Computed values

PBEsol run on scandium(III) telluride (Sc₂Te₃) (No. 15) finished: compression modulus = 41 GPa